Calculated properties

At the DFT-LDA level, monoclinic In$_6$TeSeF$_{14}$ (Cm) (remark: doubtful: it includes the strain energy of another functional's geometry) shows a formation energy per atom of -2.25 eV/atom.
According to DFT (PBEsol), trigonal Ta$_2$NbWC$_2$ (P3m1) has a formation energy per atom of -0.50 eV/atom.
According to HSE06 hybrid DFT, La2GaAl7 (P-4m2) has a formation energy per atom of -0.43 eV/atom.
According to r2SCAN+rVV10, trigonal SnPbGeBr$_6$ (P312) has a formation energy per atom of -0.98 eV/atom.